Task: estimate the r2SCAN on r2SCAN+rVV10 geometries result for a surface Ru atom (bonded to 6 Al and 4 Ru, and to Br of the adsorbate; 0.1 Å above the adsorbate-free surface's top heavy atom) beside intact adsorbed HBr on bare (110) face of RuAl (coverage 1.00 per nm²) (remark: at best metastable, as a reacted form is lower).
Answer: initial-state Bader charge of Ru (no core hole) -1.64 e and net Bader charge of the core-ionized ruthenium atom, core-hole charge included -1.48 e